Simulation summary

With r2SCAN+rVV10, we obtain for D8m W5Si3(101) on an orthorhombic Si2N2O(110) substrate a shortest distance across of 1.99 Å and an interface dipole of -0.70 eV.
With r2SCAN+rVV10 with HSE06 band edges, we obtain for monoclinic Sc2Si2O7(110)/monoclinic Y2GeO5(20-1) a valence offset (film less substrate) of -0.58 eV and a conduction offset (film less substrate) of -0.06 eV.
With r²SCAN, we obtain for H-terminated diamond(100) covered by Ti3Ga an interface energy of 1.93 J/m².
With r2SCAN+rVV10 with dielectric-dependent hybrid r2SCAN band edges, we obtain for F-43m AlAs(110) on I-42d CuInS2(110), fit 3 (remark: this method missed its lab check) a valence offset (film less substrate) of -0.13 eV and a conduction offset (film less substrate) of 0.95 eV.